Calculated properties

transition-state theory on optB88-vdW//r2SCAN+rVV10 (no better than guessing on published processes) run on (100)-oriented Cu₂O carrying 5.6 OH/nm² in bridge sites (simulating copper's native oxide) relative to an amorphous SiO₂ substrate carrying 4.1 OH/nm², initial uptake of WCl5 with no inhibitor, under 10 Pa of precursor (remark: r2SCAN+rVV10 missed its lab check on sticking probabilities; first steps on ideal surfaces, not a film's selectivity; one patch of a glass that a learned potential made; the slab has a lower form; this approach missed its lab check on selectivity) finished: log10(rate on oxidised Cu / rate on SiO₂) at 250 °C = 0.1, log10(rate on oxidised Cu / rate on SiO₂) at 400 °C = 0.7, log10(rate on oxidised Cu / rate on SiO₂) at 550 °C = 1.2